Computed values

| crystal | case | method | remark | result |
|---|---|---|---|---|
| α-cristobalite SiO2(101) with 4.9 single silanols per nm² | intact adsorbed Sb(OEt)3, coverage 0.61 per nm² | r2SCAN on r2SCAN+rVV10 geometries | - | vacuum level (VL) shift due to the adsorbate, referenced to the adsorbate-free surface -0.38 eV |
| the gas-phase protolysis WO(NH2)3Cl + NH3 → WO(NH2)4 + HCl | - | CCSD(T)//ωB97X-D3(BJ) | the same calculation in ωB97M-V missed its lab check on activation energies; the saddle lies below the separated products; its basis overbinds saddles with such heavy atoms, so the barrier is probably too low | ΔH‡(298 K) relative to separated reactants on the singlet surface 69.1 kJ/mol |